Calculated properties

β-germanium nitride, (12-30) slab; r²SCAN; surface energy 2.02 J/m2
ilmenite nickel titanate [#148]; Boltzmann equation in r²SCAN; share of the lattice thermal conductivity that is tunnelling between modes at 300 K by the Boltzmann equation in r2SCAN 4.06 %; mean width of the phonons, as a share of their frequency, at 300 K by the Boltzmann equation in r2SCAN 2.13 %